Calculations on YRh5Si2 in Immm with r2SCAN yield a CIELAB lightness of 80, a CIELAB red-green coordinate a* of 1, a b* value of 3 and a CIELAB chroma C* of 3.